Computed values

Ca2Pt4Ga3Al (P-4m2), neutral Ca vacancy, 30-atom cell, from the pure elements by SevenNet-l3i5 (machine-learned potential) => E_form 2.80 eV
Ga7InN7As (Pm, no. 6), Vac_N[0] (site 3 of 7), 32-atom cell, μi = μi(pure element) by r²SCAN => E_form 1.92 eV
GaLa3O (C2/m, no. 12), Vac_La[0] (15-fold site), 30-atom cell, μi = μi(pure element) by r²SCAN => E_form 2.37 eV
Pb5Se3Te2 (Immm, no. 71), Vac_Pb[0] (site 1 of 3), 30-atom cell, μi = μi(pure element) by HSE06 (remark: doubtful: it includes the strain energy of another functional's geometry) => E_form 2.41 eV
Al5Cu7Zr (Cm, no. 8), Vac_Cu[0] (site 2 of 3), 26-atom cell, μi = μi(pure element) by LDA (remark: doubtful: it includes the strain energy of another functional's geometry) => E_form 1.67 eV
Al4PdPt3Ca2 (P-4m2, no. 115), Vac_Pt[0] (5-fold site), 30-atom cell, μi = μi(pure element) by r²SCAN => E_form 3.41 eV
Sc5Y3N8 (Pm, no. 6), Y_Sc[0] (site 3 of 5), 32-atom cell, μi = μi(pure element) by r²SCAN => E_form 0.55 eV
NbTi4N4 (I4/m, no. 87), Ti_Nb[0], 36-atom cell, μi = μi(pure element) by r²SCAN => E_form -0.86 eV
Al5InP6 (C222, no. 21), Cu_i[0], 24-atom cell, μi = μi(pure element) by GGA-PBEsol => E_form 1.52 eV
SnZr2S6 (P-3m1, no. 164), Sn_i[0], 36-atom cell, μi = μi(pure element) by PET-OMat-S+D3(BJ) (machine-learned potential) => E_form 0.55 eV
Sn2GaZr5 (C2/c, no. 15), Vac_Zr[0] (15-fold site), 32-atom cell, μi = μi(pure element) by r2SCAN+SOC (remark: doubtful: it includes the strain energy of another functional's geometry) => E_form 2.75 eV
Cu2Sc2Si3 (P2_1/m, no. 11), Cu_Sc[0] (12-fold site), 28-atom cell, μi = μi(pure element) by PET-OMat-S (machine-learned potential) => E_form 2.86 eV
Al4ZrHf (F-43m, no. 216), Vac_Hf[0], 24-atom cell, μi = μi(pure element) by GGA-PBEsol => E_form 2.79 eV
Cu3PdLa2As4 (P-4m2, no. 115), Pd_Cu[0] (5-fold site), 30-atom cell, μi = μi(pure element) by HSE06 (remark: doubtful: it includes the strain energy of another functional's geometry) => E_form -0.75 eV
In5ZnRh2 (P4_2/m, no. 84), Vac_Rh[0], 32-atom cell, μi = μi(pure element) by r2SCAN+SOC (remark: doubtful: it includes the strain energy of another functional's geometry) => E_form 1.82 eV
La2Pt4AlGe3 (P-4m2), neutral Pt vacancy (site 1 of 3), 30-atom cell, from the pure elements by HSE06 (remark: doubtful: it includes the strain energy of another functional's geometry) => E_form 1.63 eV
Pd3Fe (I4/mmm, no. 139), Vac_Pd[0] (site 1 of 2), Fe-rich case, periodic cell with 32 atoms by GGA-PBEsol => E_form 1.43 eV
HfSe (P6_3/mmc, no. 194), Vac_Hf[0], Se-rich case, periodic cell with 36 atoms by MS-PBEl (remark: doubtful: it includes the strain energy of another functional's geometry) => E_form -1.37 eV
Cu7CaO12 (Im-3, no. 204), C_i[0], 40-atom cell, μi = μi(pure element) by LDA (remark: doubtful: it includes the strain energy of another functional's geometry) => E_form -1.22 eV
Al5InAs6 (R3, no. 146), Vac_As[0] (site 4 of 4), 24-atom cell, μi = μi(pure element) by r²SCAN => E_form 3.97 eV
Bi2Ta3S6 (P6_3/mcm, no. 193), He_i[0], 44-atom cell, μi = μi(pure element) by r²SCAN => E_form 0.30 eV
Ga6As5Sb (P3m1, no. 156), O_i[0], 36-atom cell, μi = μi(pure element) by r²SCAN => E_form -1.28 eV
Cu6Zn6In (C2/m), neutral Cu vacancy (site 2 of 2), 26-atom cell, from the pure elements by MACE-MPA-0 (machine-learned potential) => E_form 0.76 eV
CuAgIrY3Mg3 (P3, no. 143), Cu_Mg[0], 27-atom cell, μi = μi(pure element) by MACE-MPA-0 (machine-learned potential) => E_form 0.35 eV
Ti4HfN4 (I4/m, no. 87), Vac_Ti[0], 36-atom cell, μi = μi(pure element) by WC (remark: doubtful: it includes the strain energy of another functional's geometry) => E_form 3.88 eV
Nb2CN (Cmc2_1, no. 36), C_N[0], 32-atom cell, μi = μi(pure element) by PET-MAD-S 1.6 (machine-learned potential) => E_form 2.14 eV
In5Ga2As3Sb4 (Cm), neutral As vacancy (next to 4 In), 42-atom cell, from the pure elements by r²SCAN (remark: doubtful) => E_form 2.48 eV
GaCu4P10 (R3m, no. 160), Vac_P[0] (site 2 of 4), 30-atom cell, μi = μi(pure element) by r2SCAN+SOC (remark: doubtful: it includes the strain energy of another functional's geometry) => E_form 1.35 eV
ZrLi2Rb2Te4 (C2, no. 5), Zr_Li[0] (site 2 of 2), 36-atom cell, μi = μi(pure element) by mBEEF (remark: doubtful: it includes the strain energy of another functional's geometry) => E_form 1.49 eV
La2MgGe2 (P4/mbm, no. 127), Vac_Mg[0], 30-atom cell, μi = μi(pure element) by GGA-PBEsol => E_form 1.75 eV
MgSnIn4Se8 (R3m), neutral Mg-on-In antisite (4-fold site), 28-atom cell, from the pure elements by HSE06 (remark: doubtful: it includes the strain energy of another functional's geometry) => E_form -1.63 eV
PtFr2Te2 (Immm, no. 71), Fr_i[0], 35-atom cell, μi = μi(pure element) by MS-PBEl (remark: doubtful: it includes the strain energy of another functional's geometry) => E_form 2.21 eV